Simulation summary

Q: What does GGA-PBEsol give for LaTi2InC (space group P4/mmm)?
A: The lowest ω_opt(Γ) (< 0 if imaginary) is -63.82 cm-1.